First-principles data

The reaction B-O + HCl → B-Cl + H-O of one molecule with one B-O bond in borophosphosilicate glass with three B and two P to 14 Si (modelled as Si28B6P4O75) (at one 1.36 Å bond picked as typical, with the attacked B bonded to 3 O, and the leaving O to 1 B and 1 Si at an angle of 137° to the bond) was studied in r2SCAN+rVV10 (remark: the glass is a bond-switching model; the attacked bond doesn't fully break), where its zero-point energy correction to the transition-state energy relative to the free gas and the empty glass equals 0.01 eV and its zero-point contribution to the energy of reaction (referenced to the isolated molecule and pristine glass) equals 0.13 eV.
Within r2SCAN+rVV10, the etch step (*Si)GeBr3 + Br(g) → *Si• + GeBr4(g) (Br• breaking the last Ge-Si back bond, from the Ge side) on Si(111), with one H on each top Si atom (1.15 nm² cell) (remark: the saddle covers only a later part of the step; without the halogen atom's spin-orbit coupling) is found to have a zero-point vibrational energy correction to the TS energy, with separated reactants as the zero of energy of -0.02 eV.
Within r2SCAN+rVV10, the reaction PH3(g) → PH2* + H* (dissociative adsorption; PH2 goes to the Si atom and H to the C atom) at the two atoms of one dimer (bare Si and bare C) on bare silicon (001) wafer surface, 2×1 reconstructed (2.36 nm² supercell) is found to have a ZPE correction to the apparent activation barrier, measured from the separated reactants of 0.00 eV and a ZPE(product) − ZPE(separated reactants) of 0.13 eV.
Within r2SCAN+rVV10, the reaction Si-CH3 + HBr → Si-Br + CH4 of one molecule with one Si-CH3 bond in amorphous SiCN:H with a hydrogen content of 39 at.% (simulation cell Si₃₆N₂₂C₂₈H₅₄) (at a typical Si–C linkage of 1.86 Å, target Si bonded to 2 N and 2 C, leaving C to 3 H and 1 Si, with Si–C–X angles of 110°, 110° and 113°) (remark: the glass is a bond-switching model; the highest of 2 saddles) is found to have a zero-point energy correction to the transition-state energy relative to the free gas and the empty glass of 0.02 eV.
Within r2SCAN+rVV10, the reaction Si-N + NH3 → Si-NH2 + H-N of one molecule with one Si-N bond in Si₄O₅N₂ in the amorphous state (one typical 1.71 Å Si–N bond, bonded neighbours: 1 O and 3 N for the target Si, 3 Si for the outgoing N, whose back-bonds lie at 113° and 119° to the bond) (remark: a learned potential made the glass; the attacked bond doesn't fully break) is found to have a zero-point energy correction to the transition-state energy relative to the free gas and the empty glass of 0.00 eV and a zero-point contribution to the energy of reaction (referenced to the isolated molecule and pristine glass) of 0.12 eV.
Within r2SCAN+rVV10, the etch step (*O)2SiF2 + Cl(g) → (*O)SiClF2 + *O• (Cl• breaking the Si-O back bond, from the Si side; once the site has reacted with 1 HF) on amorphous SiO₂ with 4.1 F/nm² (1.45 nm² cell, Si site starting with 1.56 and 1.57 Å bonds to F and 1.60 and 1.60 Å bonds to O) (remark: one patch of a glass that a learned potential made; one site of one small amorphous model; the surface is metastable, as it has a lower form; without the halogen atom's spin-orbit coupling) is found to have a zero-point vibrational energy correction to the TS energy, with separated reactants as the zero of energy of -0.01 eV, a ZPE correction to the adsorption energy before reaction of 0.02 eV and a ZPVE correction to ΔE_rxn (product relative to separated reactants) of -0.01 eV.
The reaction Si-O + NH3 → Si-NH2 + H-O of one molecule with one Si-O bond in amorphous phosphosilicate with a 1:8 phosphorus-to-silicon atom ratio (represented by Si₃₂P₄O₇₄) (at one 1.63 Å bond picked for a low transition state and for a low product, with the attacked Si bonded to 4 O, and the leaving O to 1 P and 1 Si at an angle of 155° to the bond) was studied in r2SCAN+rVV10 (remark: the glass is a bond-switching model; a higher saddle may lie on the way), where its zero-point energy correction to the transition-state energy relative to the free gas and the empty glass equals 0.07 eV.
Within r2SCAN+rVV10, the reaction Si-N + HF → Si-F + H-N of one molecule with one Si-N bond in a-SiBCN (8 at.% H, Si₂₈B₂₄N₅₄C₈H₁₀ supercell) (one typical site with d(Si–N) = 1.74 Å, CN(attacked Si) = 4 N, CN(leaving N) = 1 B + 2 Si, angles at N = 116° and 121° to this bond) (remark: the glass is a bond-switching model; other bonds change too; this glass's gap and easiest reactions may be those of defects; the attacked bond doesn't fully break) is found to have a zero-point energy correction to the transition-state energy relative to the free gas and the empty glass of -0.01 eV and a zero-point contribution to the energy of reaction (referenced to the isolated molecule and pristine glass) of 0.12 eV.
Within r2SCAN+rVV10, the reaction Ti-O + H2O → Ti-OH + H-O of one molecule with one Ti-O bond in amorphous SrTiO3 (at one 1.87 Å bond picked as typical, with the attacked Ti bonded to 4 O, and the leaving O to 2 Ti and 2 Sr at angles of 89°, 91° and 136° to the bond) (remark: a learned potential made the glass; other bonds change too; rough, as the saddle's unstable mode wasn't resolved; leaves out any barrier to the bond's final parting; a higher saddle may lie on the way) is found to have a zero-point energy correction to the transition-state energy relative to the free gas and the empty glass of 0.01 eV.
The reaction Si-O + NH3 → Si-NH2 + H-O of one molecule with one Si-O bond in MgSiO₃ in the amorphous state (at one 1.56 Å bond picked for a low transition state and for a low product, with the attacked Si bonded to 4 O, and the leaving O to 1 Si and 1 Mg at an angle of 135° to the bond) was studied in r2SCAN+rVV10 (remark: a learned potential made the glass; other bonds change too; the attacked bond doesn't fully break; a higher saddle may lie on the way), where its zero-point energy correction to the transition-state energy relative to the free gas and the empty glass equals 0.06 eV.
The reaction Hf-O + H2O → Hf-OH + H-O of one molecule with one Hf-O bond in HfO₂ in the amorphous state (one typical reaction site, bond length 2.2 Å, first shell of the attacked Hf: 6 O, of the leaving O: 4 Hf at 99°, 102° and 105° to the bond) was studied in r2SCAN+rVV10 (remark: a learned potential made the glass; other bonds change too; rough, as the saddle's unstable mode wasn't resolved; the attacked bond doesn't fully break; a higher saddle may lie on the way), where its zero-point energy correction to the transition-state energy relative to the free gas and the empty glass equals 0.06 eV.
Within r2SCAN+rVV10, the reaction Si-CH3 + H2 → Si-H + CH4 of one molecule with one Si-CH3 bond in OSG network (SiCOH) of composition Si₂₂C₂₂O₃₃H₆₆ with as many CH3 groups as silicon atoms (one bond selected for low ETS, r = 1.86 Å, θ(Si–C–X) = 110°/111°/112°, nearest neighbors of attacked Si: 2 O and 2 C, of leaving C: 3 H and 1 Si) (remark: the glass is a bond-switching model; other bonds change too) is found to have a zero-point energy correction to the transition-state energy relative to the free gas and the empty glass of 0.13 eV.
Within r2SCAN+rVV10, the reaction Si-CH3 + H2 → Si-H + CH4 of one molecule with one Si-CH3 bond in porous low-k organosilicate glass (SiCOH) with two methyl groups per three Si atoms (simulated as Si₂₇C₁₈O₄₅H₅₄) (at a typical Si–C linkage of 1.83 Å, target Si bonded to 3 O and 1 C, leaving C to 3 H and 1 Si, with Si–C–X angles of 110°, 110° and 112°) (remark: the glass is a bond-switching model; other bonds change too) is found to have a zero-point energy correction to the transition-state energy relative to the free gas and the empty glass of 0.14 eV.
The reaction La-O + H2O → La-OH + H-O of one molecule with one La-O bond in amorphous La2Si2O7 (at one 2.75 Å bond picked for a low transition state, with the attacked La bonded to 8 O, and the leaving O to 1 Si and 2 La at angles of 92° and 98° to the bond) was studied in r2SCAN+rVV10 (remark: a learned potential made the glass; other bonds change too; rough, as the saddle's unstable mode wasn't resolved; the attacked bond doesn't fully break; the product is barely a minimum), where its zero-point energy correction to the transition-state energy relative to the free gas and the empty glass equals 0.02 eV.
Within r2SCAN+rVV10, the reaction PH3(g) → PH2* + H* (dissociative adsorption) at the two atoms of one dimer (bare Ge and bare Ge) on clean Si(001)-2×1 (2.36 nm² cell) is found to have a ZPE correction to the apparent activation barrier, measured from the separated reactants of -0.02 eV and a ZPE(product) − ZPE(separated reactants) of 0.05 eV.
Within r2SCAN+rVV10, the reaction Si-O + NH3 → Si-NH2 + H-O of one molecule with one Si-O bond in organosilica glass (SiCOH) with Si:CH3 = 3:1 (model composition Si₃₀C₁₀O₅₅H₃₀) (single 1.62 Å bond picked for low TS energy, attacked Si 4-fold coordinated by O, leaving O 2-fold coordinated by Si, bond angle at that O 122°) (remark: the glass is a bond-switching model) is found to have a zero-point energy correction to the transition-state energy relative to the free gas and the empty glass of -0.03 eV and a zero-point contribution to the energy of reaction (referenced to the isolated molecule and pristine glass) of 0.09 eV.